DFT results

Task: estimate the CHGNet 0.3.0+D3(BJ) (machine-learned potential) result for a sheet of Sb4Se3Te3 (Cm) (2-layer stack).
Answer: cleavage energy 0.4 J m-2

Q: What does rev-vdW-DF2 give for a sheet of orthorhombic germanium selenide (1L) (remark: doubtful)?
A: The cleavage energy is 0.5 J m-2.

Task: estimate the PET-OMat-S+D3(BJ) (machine-learned potential) result for a sheet of Sb4SeTe5 (C2/m) (1L).
Answer: cleavage energy 0.4 J m-2

Q: What does PBE+D3(BJ) give for a sheet of 1T-SSeSn (1L)?
A: The cleavage energy is 0.3 J m-2.